First-principles data

Calculations on the band of the Si-O stretch of OH bonded to Si (mixed with the motion of the slab's own bonds; 3 modes per cell) at the reacting site after the step Y-O-H* + HfCl4 → Y-O-HfCl3* + HCl (earlier: YCp3 binds at O-H and loses Cp as CpH, then H2O replaces the grafted group's Cp with OH, releasing CpH (twice)) on (101) surface of α-cristobalite SiO2 with 4.9 Q³ silanols/nm² (cell covering 1.6 square nanometres) with DFT (PBEsol) (remark: such values missed their lab check in r2SCAN+rVV10; another conformer than in r2SCAN+rVV10; one OH had gained or lost an atom beforehand, which the equation doesn't show; the product may have lower forms) yield a harmonic wavenumber (intensity-weighted mean) of 897 cm-1.